DFT results

WRuCoPd (space group Pmmm) by HSE => lowest optical phonon at the zone centre (negative if imaginary) 96.72 cm⁻¹
TlSnGaF6 (space group P3) by PET-MAD-S 1.6 (machine-learned potential) => lowest optical phonon at the zone centre (negative if imaginary) -40.79 cm⁻¹
Cs2MoOF5 (space group I4mm) by PET-OMat-S (machine-learned potential) => lowest optical phonon at the zone centre (negative if imaginary) 22.58 cm⁻¹
SnGeS3 (space group R-3) by rVV10 => lowest optical phonon at the zone centre (negative if imaginary) 64.45 cm⁻¹
CaZrPd2 (space group P4/mmm) by PET-OMat-S (machine-learned potential) => lowest optical phonon at the zone centre (negative if imaginary) 85.77 cm⁻¹
InGa5Se5S (space group Cm) by PET-OMAD-S+D3(BJ) (machine-learned potential) => lowest optical phonon at the zone centre (negative if imaginary) 48.82 cm⁻¹
KCuO (space group I4/mmm), +3% biaxial strain in the (001) plane by r²SCAN => lowest optical phonon at the zone centre (negative if imaginary) 65.15 cm⁻¹
CuAu2PdIn (space group P3m1) by GGA-PBEsol => lowest optical phonon at the zone centre (negative if imaginary) 20.62 cm⁻¹
TiMoGeC3 (space group P3m1), +1.6% biaxial strain in the (0001) plane, other dimensions held by PET-MAD-S 1.6 (machine-learned potential) => lowest optical phonon at the zone centre (negative if imaginary) 55.72 cm⁻¹
TiTaMo2 (space group Pmmm) by EAM (force field) => lowest optical phonon at the zone centre (negative if imaginary) 112.8 cm⁻¹
Hf5ZrGa2N2 (space group Amm2) by r²SCAN => lowest optical phonon at the zone centre (negative if imaginary) 89.93 cm⁻¹
Mn2Ge (space group P63/mmc), +4.5% shear strain between [0001] and [11-20] by MACE-MPA-0 (machine-learned potential) => lowest optical phonon at the zone centre (negative if imaginary) -51.97 cm⁻¹
Sc2ZnGa (space group Fm-3m) by r²SCAN => lowest optical phonon at the zone centre (negative if imaginary) 150.8 cm⁻¹
TiVGe (space group I4/mmm), +0.5% uniaxial strain along [100] by GGA-PBEsol => lowest optical phonon at the zone centre (negative if imaginary) 131.6 cm⁻¹
SO2 (space group Aea2), at 3 GPa by HSE06+D3 => lowest optical phonon at the zone centre (negative if imaginary) 76.34 cm⁻¹
In2MnZnF6 (space group Fm-3m), +1% biaxial strain in the (110) plane by r²SCAN => lowest optical phonon at the zone centre (negative if imaginary) -43.64 cm⁻¹
Li2CdF6 (space group Fm-3m) by PET-MAD-S 1.6 (machine-learned potential) => lowest optical phonon at the zone centre (negative if imaginary) -230.0 cm⁻¹
Ti3Co2Ir3 (space group P-62m), -3.6% uniaxial strain along [0001] by HSE => lowest optical phonon at the zone centre (negative if imaginary) 84.03 cm⁻¹
In2Al3GaAs4P2 (space group Cm), at 2 GPa by r²SCAN => lowest optical phonon at the zone centre (negative if imaginary) 38.86 cm⁻¹
BaRaCaWO6 (space group F-43m) by vdW-DF2 => lowest optical phonon at the zone centre (negative if imaginary) -47.36 cm⁻¹
wurtzite InP (space group P63mc), +1.5% uniaxial strain along [1-100], other dimensions held by GGA-PBEsol => lowest optical phonon at the zone centre (negative if imaginary) 53.18 cm⁻¹
InB4P2Sb3 (space group R3m), at 4 GPa by PET-OMat-S (machine-learned potential) => lowest optical phonon at the zone centre (negative if imaginary) 47.98 cm⁻¹
Pb2CdSnSe4 (space group R3m), -1.6% uniaxial strain along [0001] by HSE => lowest optical phonon at the zone centre (negative if imaginary) 30.60 cm⁻¹
BeCuGaS3 (space group Cm), on the lattice of BeCuGaSe3 by HSE => lowest optical phonon at the zone centre (negative if imaginary) 43.57 cm⁻¹
ScZn3GaO6 (space group R3m) by GGA-PBEsol => lowest optical phonon at the zone centre (negative if imaginary) 59.33 cm⁻¹, mean electronic relative permittivity 4.522, long-wavelength refractive index (mean over directions) 2.127
KBrCl2 (space group R-3m), +3% shear strain between [1-100] and [0001] by GGA-PBEsol => lowest optical phonon at the zone centre (negative if imaginary) 77.32 cm⁻¹, mean electronic relative permittivity 2.625, long-wavelength refractive index (mean over directions) 1.620
Ga2AsSb (space group P3m1), +1.2% uniaxial strain along [11-20] by MACE-MPA-0 (machine-learned potential) => lowest optical phonon at the zone centre (negative if imaginary) 38.39 cm⁻¹
CaY2SnO6 (space group R3), +4.5% biaxial strain in the (10-10) plane by HSE => lowest optical phonon at the zone centre (negative if imaginary) 129.5 cm⁻¹
Co3CuAl2 (space group P4mm) by GGA-PBEsol => lowest optical phonon at the zone centre (negative if imaginary) 140.3 cm⁻¹
In2Al2PSb3 (space group P3m1) by PET-OMAD-S (machine-learned potential) => lowest optical phonon at the zone centre (negative if imaginary) 28.55 cm⁻¹, mean lattice thermal conductivity at 300 K 3.708 W/(m K), lattice thermal conductivity across the c axis at 300 K 4.540 W/(m K), lattice thermal conductivity along the c axis at 300 K 2.042 W/(m K), mean lattice thermal conductivity at 300 K with a single isotope of each element 3.719 W/(m K)
CdZn3Se2Te2 (space group Pm), -2.4% biaxial strain in the (010) plane by r²SCAN => lowest optical phonon at the zone centre (negative if imaginary) 37.95 cm⁻¹
AlSb (space group F-43m), +1.5% shear strain between [110] and [001] by PET-OMAD-S (machine-learned potential) => lowest optical phonon at the zone centre (negative if imaginary) 308.4 cm⁻¹